First-principles data

With DFT (r2SCAN), we obtain for Ti at the Ir(111)/TiN(111) coincidence interface with N-terminated TiN (area per solute 1.02 nm², supercell with 16:13 surface cells, rotation angle 13.9°, in-plane strains in TiN of 0.8% and 0.8%) (remark: not checked against measurements; an idealized interface, with no sites tried inside the TiN) a free-surface segregation energy from a substitutional site in bulk Ir (negative if bound) (solute on the TiN fracture surface) of -0.72 eV.